ωB97X-D3(BJ) predicts that gaseous MoO2Cl(OiPr) (name: chloro(isopropoxo)dioxomolybdenum) has a stockholder (Hirshfeld) charge on Mo of 0.93 e, a Hirshfeld charge on each terminal O atom bonded to the central Mo of -0.34 e, a stockholder (Hirshfeld) charge on Cl of -0.19 e and a q_Hirshfeld(OiPr) of -0.06 e. ωB97X-D3(BJ) gives gaseous MoOBr (name: bromooxomolybdenum) a stockholder (Hirshfeld) charge on Mo of 0.57 e, a stockholder (Hirshfeld) charge on O of -0.34 e, a stockholder (Hirshfeld) charge on Br of -0.23 e, a net Hirshfeld spin population at the Mo site of 2.92, a net Hirshfeld spin population at the O site of 0.01 and a net Hirshfeld spin population at the Br site of 0.07. ωB97X-D3(BJ) gives gaseous MoMeCl⁻ (sextet, anion of: chloro(methyl)molybdenum) a stockholder (Hirshfeld) charge on Mo of 0.02 e, a Hirshfeld (stockholder) charge of the coordinated methyl group of -0.48 e, a stockholder (Hirshfeld) charge on Cl of -0.54 e, a net Hirshfeld spin population at the Mo site of 4.71, a Hirshfeld-partitioned spin population of the methyl fragment of 0.16 and a net Hirshfeld spin population at the Cl site of 0.14. ωB97X-D3(BJ) predicts that gaseous Mo(CO)2(NH3)⁺ (quartet, cation of: amminedicarbonylmolybdenum) (remark: a ground state's spin is unsure) has a stockholder (Hirshfeld) charge on Mo of 0.60 e, a minimum Hirshfeld charge on a single CO ligand of 0.03 e, a most positive Hirshfeld charge on a single CO ligand of 0.05 e, a Hirshfeld fragment charge of the coordinated ammonia molecule of 0.32 e, a net Hirshfeld spin population at the Mo site of 2.67 and a lowest net spin Nα − Nβ on one CO ligand (Hirshfeld partitioning) of 0.13. ωB97X-D3(BJ) gives gaseous Mo(CF3)Cl5⁺ (doublet, rearranged, cation of: pentachloro(trifluoromethyl)molybdenum) a stockholder (Hirshfeld) charge on Mo of 0.70 e, an algebraically smallest Hirshfeld charge of an individual chlorine atom of 0.00 e, a most positive Cl net atomic charge by Hirshfeld partitioning of 0.06 e, a net Hirshfeld spin population at the Mo site of 0.76, a lowest Hirshfeld spin population on a single Cl atom of 0.00 and a highest Hirshfeld spin population among the chlorine atoms of 0.10. ωB97X-D3(BJ) predicts that gaseous MoCl3(OiPr)⁺ (doublet, cation of: trichloro(isopropoxo)molybdenum) has a stockholder (Hirshfeld) charge on Mo of 0.83 e, an algebraically smallest Hirshfeld charge of an individual chlorine atom of -0.03 e, a most positive Cl net atomic charge by Hirshfeld partitioning of 0.01 e, a q_Hirshfeld(OiPr) of 0.21 e, a net Hirshfeld spin population at the Mo site of 0.73 and a lowest Hirshfeld spin population on a single Cl atom of 0.03. ωB97X-D3(BJ) gives gaseous MoF4Cl (name: chlorotetrafluoromolybdenum) a stockholder (Hirshfeld) charge on Mo of 0.98 e, an algebraically smallest Hirshfeld charge of an individual fluorine atom of -0.27 e, a most positive F net atomic charge by Hirshfeld partitioning of -0.17 e, a stockholder (Hirshfeld) charge on Cl of -0.10 e, a net Hirshfeld spin population at the Mo site of 0.77 and a lowest Hirshfeld spin population on a single F atom of 0.00. ωB97X-D3(BJ) predicts that gaseous MoFCl2 (name: dichlorofluoromolybdenum) has a stockholder (Hirshfeld) charge on Mo of 0.65 e, a stockholder (Hirshfeld) charge on F of -0.25 e, a Hirshfeld atomic charge of each Cl of -0.20 e, a net Hirshfeld spin population at the Mo site of 2.70, a net Hirshfeld spin population at the F site of 0.08 and a Hirshfeld Nα − Nβ for each Cl atom of 0.11. ωB97X-D3(BJ) gives gaseous MoOI2⁻ (doublet, anion of: diiodooxomolybdenum) a stockholder (Hirshfeld) charge on Mo of 0.18 e, a stockholder (Hirshfeld) charge on O of -0.39 e, a Hirshfeld atomic charge of each I of -0.39 e, a net Hirshfeld spin population at the Mo site of 0.92, a net Hirshfeld spin population at the O site of -0.03 and a Hirshfeld Nα − Nβ for each I atom of 0.06. ωB97X-D3(BJ) predicts that gaseous Mo(EtCp)2H⁺ (triplet, cation of: bis(ethylcyclopentadienyl)hydridomolybdenum) (remark: a ground state's spin is unsure) has a stockholder (Hirshfeld) charge on Mo of 0.55 e, a least positive Hirshfeld charge on one ethylcyclopentadienyl ligand of 0.26 e, a most positive Hirshfeld charge on one ethylcyclopentadienyl ligand of 0.27 e, a Hirshfeld charge on the terminal H atom bonded to the central Mo of -0.07 e, a net Hirshfeld spin population at the Mo site of 1.68 and a lowest Hirshfeld spin population on one ethylcyclopentadienyl ligand of 0.14. ωB97X-D3(BJ) gives gaseous MoCp2(OH)2⁻ (quartet, rearranged, anion of: bis(cyclopentadienyl)dihydroxomolybdenum) (remark: a ground state's spin is unsure) a stockholder (Hirshfeld) charge on Mo of 0.59 e and a net Hirshfeld spin population at the Mo site of 2.33. ωB97X-D3(BJ) predicts that gaseous Mo(NMe2)2⁺ (quartet, cation of: bis(dimethylamido)molybdenum) has a stockholder (Hirshfeld) charge on Mo of 0.68 e, a charge per NMe2 ligand (Hirshfeld) of 0.16 e, a net Hirshfeld spin population at the Mo site of 2.80 and a Hirshfeld spin population per dimethylamido ligand of 0.10. ωB97X-D3(BJ) gives gaseous MoCl5(NMe3)⁺ (triplet, in loosely held pieces, cation of: pentachloro(trimethylamine)molybdenum) a stockholder (Hirshfeld) charge on Mo of 0.65 e, an algebraically smallest Hirshfeld charge of an individual chlorine atom of -0.17 e, a most positive Cl net atomic charge by Hirshfeld partitioning of 0.05 e, a net Hirshfeld spin population at the Mo site of 0.82, a lowest Hirshfeld spin population on a single Cl atom of -0.01 and a highest Hirshfeld spin population among the chlorine atoms of 0.06. ωB97X-D3(BJ) predicts that gaseous MoOClI⁺ (doublet, cation of: chloroiodooxomolybdenum) has a stockholder (Hirshfeld) charge on Mo of 0.92 e, a stockholder (Hirshfeld) charge on O of -0.17 e, a stockholder (Hirshfeld) charge on Cl of 0.02 e, a stockholder (Hirshfeld) charge on I of 0.23 e, a net Hirshfeld spin population at the Mo site of 0.93 and a net Hirshfeld spin population at the O site of -0.03. ωB97X-D3(BJ) gives gaseous MoF3Cl2 (name: dichlorotrifluoromolybdenum) a stockholder (Hirshfeld) charge on Mo of 0.91 e, an algebraically smallest Hirshfeld charge of an individual fluorine atom of -0.26 e, a most positive F net atomic charge by Hirshfeld partitioning of -0.17 e, an algebraically smallest Hirshfeld charge of an individual chlorine atom of -0.20 e, a most positive Cl net atomic charge by Hirshfeld partitioning of -0.10 e and a net Hirshfeld spin population at the Mo site of 0.76. ωB97X-D3(BJ) predicts that gaseous MoH2F4 (name: tetrafluorodihydridomolybdenum) has a stockholder (Hirshfeld) charge on Mo of 0.96 e, a Hirshfeld atomic charge of each H of -0.02 e and a Hirshfeld atomic charge of each F of -0.23 e. ωB97X-D3(BJ) predicts that gaseous Mo(NtBu)2Cl⁻ (singlet, anion of: bis(tert-butylimido)chloromolybdenum) has a stockholder (Hirshfeld) charge on Mo of 0.31 e, a Hirshfeld charge on each tert-butylimido ligand of -0.46 e and a stockholder (Hirshfeld) charge on Cl of -0.40 e. ωB97X-D3(BJ) predicts that gaseous Mo(NCMe)2⁻ (quartet, anion of: bis(acetonitrile)molybdenum) has a stockholder (Hirshfeld) charge on Mo of 0.18 e, a Hirshfeld charge on each acetonitrile ligand of -0.59 e, a net Hirshfeld spin population at the Mo site of 4.12 and a Hirshfeld spin population on each acetonitrile ligand of -0.56. ωB97X-D3(BJ) gives gaseous MoCl2(CO)2⁺ (doublet, cation of: dicarbonyldichloromolybdenum) a stockholder (Hirshfeld) charge on Mo of 0.67 e, a Hirshfeld atomic charge of each Cl of -0.01 e, a net charge on each carbonyl ligand from Hirshfeld population analysis of 0.18 e, a net Hirshfeld spin population at the Mo site of 0.70, a Hirshfeld Nα − Nβ for each Cl atom of 0.11 and a Hirshfeld spin population on each CO ligand of 0.04. ωB97X-D3(BJ) gives gaseous MoEt⁺ (quintet, rearranged, cation of: ethylmolybdenum) a stockholder (Hirshfeld) charge on Mo of 0.85 e and a net Hirshfeld spin population at the Mo site of 3.88. ωB97X-D3(BJ) gives gaseous Mo(NtBu)2F2⁻ (doublet, anion of: bis(tert-butylimido)difluoromolybdenum) a stockholder (Hirshfeld) charge on Mo of 0.66 e, a Hirshfeld charge on each tert-butylimido ligand of -0.43 e, a Hirshfeld atomic charge of each F of -0.39 e, a net Hirshfeld spin population at the Mo site of 0.86, a Hirshfeld spin population on each tert-butylimido ligand of 0.00 and a Hirshfeld Nα − Nβ for each F atom of 0.06.